Calculated properties

β-silicon nitride, C-for-Si substitution, charge state 0, Cs symmetry / r²SCAN / mean distance from C to 4 N neighbours (for the defect's C): 1.539 Å / net spin moment: 0 μB